Task: estimate the r2SCAN result for BeZn2 (space group I4/mcm).
Answer: net spin moment 0.00 μB/atom

Q: What does r2SCAN give for LiAsTeO6 (space group P-31c)?
A: The net spin moment is 0.00 μB/atom.

Task: estimate the r2SCAN+U result for MnSb2O4 (space group Pbcn).
Answer: net spin moment 0.00 μB/atom

Q: What does r2SCAN+rVV10 give for LiMg2InTe4 (space group I-42m)?
A: The net spin moment is 0.00 μB/atom.

Task: estimate the r2SCAN+rVV10 result for WZn3As4 (space group I-42m).
Answer: net spin moment 0.00 μB/atom

Task: estimate the r2SCAN result for NiTi7O16 (space group P2/c).
Answer: net spin moment 0.00 μB/atom

Task: estimate the r2SCAN result for PtZn (space group I41/amd).
Answer: net spin moment 0.00 μB/atom

Task: estimate the r2SCAN+rVV10 result for Bi16CrMoSb14Te48 (space group Cm).
Answer: net spin moment 0.00 μB/atom